DFT results

[PBEsol+DMFT] FeMnYGe₂ [I4̄m2], ε_biax = +0.75% in the (001) plane: largest lasting moment of a d shell in the paramagnet = 2.385 μB, largest instantaneous moment of a d shell = 2.851 μB
[PBEsol+DMFT] CoS [I4/m]: largest lasting moment of a d shell in the paramagnet = 0.265 μB, largest instantaneous moment of a d shell = 1.432 μB, mass enhancement of the quasiparticles = 1.579
[PBEsol+DMFT] CuNi₃ [Pmmn]: largest lasting moment of a d shell in the paramagnet = 0.319 μB, largest instantaneous moment of a d shell = 1.021 μB, mass enhancement of the quasiparticles = 2.283
[PBEsol+DMFT] In₂TiZr₃C₂ [P3m1]: largest lasting moment of a d shell in the paramagnet = 0.041 μB, largest instantaneous moment of a d shell = 1.548 μB, mass enhancement of the quasiparticles = 1.034
[PBEsol+DMFT] alpha-Ti: largest lasting moment of a d shell in the paramagnet = 0.158 μB, largest instantaneous moment of a d shell = 1.679 μB, mass enhancement of the quasiparticles = 1.212
[PBEsol+DMFT] MnAlBSnO6 [R3]: largest lasting moment of a d shell in the paramagnet = 4.826 μB, largest instantaneous moment of a d shell = 4.843 μB
[PBEsol+DMFT] Fe₆CN₂ [P3̄1m], at 5 GPa: largest lasting moment of a d shell in the paramagnet = 0.909 μB, largest instantaneous moment of a d shell = 1.994 μB, mass enhancement of the quasiparticles = 2.316
[PBEsol+DMFT] wolframite-type VFeO₄ [P2/c]: largest lasting moment of a d shell in the paramagnet = 4.595 μB, largest instantaneous moment of a d shell = 4.638 μB